First-principles data

CrIr3 (#194) / r²SCAN / energy of formation -0.22 eV/atom
Cu2RuSiSe4 (#121) / HSE / energy of formation -0.26 eV/atom
Zr30In5CBi18 (#166) / r²SCAN / energy of formation -0.47 eV/atom
Rb2Sc2Te3S (#160) / r2SCAN+rVV10 / energy of formation -1.58 eV/atom